{"compound": "tetragonal ordered Sc0.5Al0.5N(110) surface", "space_group": "P4/mmm, tetragonal", "system": "12.9-Å-thick slab", "method": "DFT (PBEsol)", "surface formation energy [J/m2]": 1.14}
{"compound": "orthorhombic HfZrTi2NbN5", "space_group": "Imm2, orthorhombic", "method": "DFT (PBEsol)", "calculated bandgap energy [eV]": 0.00}
{"compound": "hexagonal BaAgAs(11-20) surface", "space_group": "P63/mmc, hexagonal", "system": "4.6-Å-thick slab", "method": "DFT (PBEsol)", "surface formation energy [J/m2]": 0.76}
{"compound": "NaBeAs", "space_group": "P63/mmc", "system": "(11-20) surface, 3.8 Å film", "method": "r2SCAN meta-GGA", "calculated bandgap energy [eV]": 2.07}
{"compound": "rhombohedral antimony(III) sulfide", "space_group": "R-3m, rhombohedral", "system": "two-dimensional (2D) nanosheet, 3 monolayers", "method": "rev-vdW-DF2", "EA [eV]": 5.40}
{"compound": "zhangpeishanite (BaFCl)", "system": "(100)-oriented surface, 6.5-Å-thick slab", "method": "r2SCAN meta-GGA", "calculated minimum vertical band gap [eV]": 5.338}
{"compound": "tetragonal ordered W0.5Mo0.5O3", "space_group": "P4cc, tetragonal", "system": "vanadium-on-W substitution, sublattice concentration 1/4", "method": "r2SCAN meta-GGA", "remark": "doubtful", "net spin magnetic moment per cell [Bohr magnetons]": 0.951}
{"compound": "GeSi7", "space_group": "P3m1", "system": "Sb substituting for Ge, 1 in 4", "method": "DFT (PBEsol)", "substitution energy [eV]": 0.95}